Calculated properties

PET-OMat-S (machine-learned potential) gives orthorhombic VTi3O8 (#21) (under uniaxial strain of -1% in the [100] direction) a strain energy of 0.571 meV atom⁻¹ and a uniaxial stress (tension positive) of -1.556 GPa.
DFT-r2SCAN predicts that GaN (ε_biax = +3.6% in the (0001) plane) has a strain energy of 37.53 meV atom⁻¹ and a mean in-plane stress σ∥ (positive = tensile) of 13.91 GPa.
revPBE+D3(BJ) gives monoclinic InS (#12) (ε_biax = -1% in the (001) plane) a strain energy of 1.310 meV atom⁻¹ and a mean in-plane stress σ∥ (positive = tensile) of -0.964 GPa.
rVV10 gives tetradymite-type Sb2SeTe2 (#166) (ε_biax = +2.25% in the (0001) plane) a strain energy of 6.713 meV atom⁻¹ and a mean in-plane stress σ∥ (positive = tensile) of 1.466 GPa.